First-principles data

## KCo4Te4 in Amm2, (001) surface
r2SCAN results
surface energy: 0.15 J/m²

## Cu2SCl in P-3m1
r2SCAN results
energy of formation: -0.47 eV per atom